Within SCAN, monoclinic Pb3ZrHfSnO9 [Pm, No. 6] (remark: doubtful: it includes the strain energy of another functional's geometry) is found to have a mixing enthalpy with respect to Amm2 Pb3ZrSn2O9 and Amm2 Pb3ZrHf2O9 of -4.183 meV/atom.